Calculated properties

formula & case & functional & remark & TS energy shift, covered minus clean surface, gas-referenced [eV] \\
\hline
reaction Ru(hfac)2(CO)2* → Ru(hfac)2(CO)* + CO* on Ru(0001) precovered with 15.7 Zn per nm² & 1.59 nm² cell, hfac: hexafluoroacetylacetonate & optB88-vdW//rev-vdW-DF2 & the same calculation in rev-vdW-DF2 missed its lab check on clean surfaces' barriers; it binds differently on the clean surface & 4.05 \\
the reaction CO2* → CO* + O* on Mo(321) precovered with 9.0 CO per nm² & 1.11 nm² cell & rev-vdW-DF2 & this method missed its lab check on clean surfaces' barriers; the layer has a lower arrangement that the search missed; the barrier may be far too high, as the path may not begin at the reactant's lowest pose; the layer rearranges into a higher form than its reference, and a lower one may exist; the search may have missed a lower arrangement of the layer & 1.23 \\
the reaction Ir(cod)(Cp)* → Ir(cyclo[CCHCHCHCH])(cod)* + H* on Ir(211) precovered with 7.7 O per nm² & 1.82 nm² cell, cod: 1,5-cyclooctadiene & rev-vdW-DF2 & this method missed its lab check on clean surfaces' barriers; the barrier may be too low, as DFT didn't follow the whole path; the clean surface was searched harder than the layer; it binds differently on the clean surface; the clean surface's value is doubtful & 1.44 \\
HCOOH* → CHOH* + O* on Rh(111) precovered with 3.0 PF$_{3}$/nm² & 1.01 nm² of surface per periodic cell & RPBE//rev-vdW-DF2 & the barrier may be too high, as the path starts above the reactants' lowest state; the clean surface's value is doubtful & 0.06 \\